| formula | symmetry | system | method | result |
|---|---|---|---|---|
| InAl4P5 | I-4, #82 | - | r²SCAN+rVV10 | net spin moment 0.00 Bohr magnetons per atom |
| RbNaMgBr2Cl2 | P21/c | - | DD-r²SCANH with spin-orbit coupling | calculated energy band gap 6.92 eV |
| Ga2Ge3O9 | Cm, #8 | compare: mixture | RPBE against the same mixture relaxed again | RPBE formation energy with respect to the mixture of competing phases 16 meV per atom |
| GaMo2ReO8 | Cm, #8 | - | DFT-HSE06 | calculated direct gap Eg^dir 2.21 eV |
| GeSi3 | Pna21, #33 | - | DFT-r2SCAN | shear modulus of elasticity 66 GPa; Young's modulus 159 GPa |
| Cs3Fe4Co2As6 | Immm, #71 | double counting: fixed, bands: r2scan, kelvin: 600, wavelength: 5000 | r²SCAN+DMFT at 600 K with no U on the anions and a fixed double counting, paramagnetic, from the conductivity under 0.5 eV | ħω_p (DMFT, σ(ω) integrated from 0 to 0.5 eV) 2.25 eV |
| MgCd3Te4 | P-43m, #215 | - | PBEsol, with HSE06's band energies | percentage of hole resistivity due to acoustic phonon scattering (rounded to the nearest 5%) 10 %; hole transport lifetime τtr 27 fs; μh (best axis, full matrix elements) 76 cm2/V·s; p-type Seebeck coefficient magnitude predicted by that model for 10¹⁸ carriers/cm³ 470 μV/K; hole density-of-states effective mass (HSE06 bands) 0.95 mₑ; μ(m*_DOS/m0)^(3/2) for holes 70 cm2/V·s |
| stibiocolumbite (NbSbO4) | - | - | r²SCAN+rVV10 | pressure coefficient of the mean refractive index 13.68 10⁻³ per GPa; largest stress-optical coefficient 14.61 per TPa; maximum acousto-optic figure of merit M2 for longitudinal waves 21.57 10⁻¹⁵ s³/kg; largest Brillouin scattering figure of merit n⁷p²/ρv 1140 10⁻⁹ m² s/kg |
| beta-Si3N4 | P63/m | bands: hse06, direction: fastest, kelvin: 600, field: 100, length: 50 | ensemble Monte Carlo (on r²SCAN's valleys corrected by HSE06) | Monte Carlo electron mobility along the field at 600 K 85 cm2/V·s |
| Mg4Ta3Au5 | P4/mmm, #123 | - | DFT-r2SCAN | net spin moment 0.00 Bohr magnetons per atom |
| ScOBr | Pnma, #62 | - | DFT-HSE06 | calculated direct gap Eg^dir 4.60 eV; calculated Eg (with SOC) 4.55 eV |
| Sc4HfN5 | I4/m, #87 | - | DFT-r2SCAN | r2SCAN electron-phonon resistivity at room temperature in the lowest-resistivity direction 10.72 micro-ohm cm; ρ_max/ρ_min over crystal directions in r2SCAN 1.04; electrical resistivity due to phonon scattering at 77 K, calculated with Ziman's formula and the r2SCAN functional 0.39 micro-ohm cm; r2SCAN phonon-limited TCR at room temperature 0.538 % per K; electron momentum relaxation time at room temperature (Drude model) 21.1 fs; ħω_p (r²SCAN) 4.59 eV |